Calculated properties

## O vacancy with added H near the interface of amorphous HfO2 on monolayer WSe2, at a depth of 2.0 Å in amorphous HfO2 from interface 1
HISS results
remark: one site in one model; the passivant doesn't stay bonded at the defect; a nearby site is lower; a lower state of another sort isn't counted; includes a wider rearrangement of the stack; an unsure charge correction; the same calculation in HSE06 missed its lab check
+3/+1 transition energy above the valence-band top of single-layer WSe2: 0.96 eV

## hydroxylated monoclinic ZrO2(-111), with 4.5 bridging OH per nm², reaction O-Zr(C5H5)(NMe2)2* → O-Zr(C5H5)(NMeCH2)* + HNMe2 (hydrogen transfer between ligands; following O-H* + ZrCp(NMe2)3 → O-Zr(C5H5)(NMe2)2* + HNMe2; the grafted Zr is bonded to two O of the surface), 1.33 nm² cell
r2SCAN+rVV10 results
d(H–N) at the TS (bond formed): 1.25 Å
TS bond length of the C–H bond that is cleaved: 1.67 Å
R(Zr-N) in the transition-state geometry, shorter of the two bonds broken: 2.50 Å
R(Zr-N) in the transition-state geometry, longer of the two bonds broken: 2.65 Å
lower bound on the imaginary vibrational wavenumber of the transition state: 993 cm-1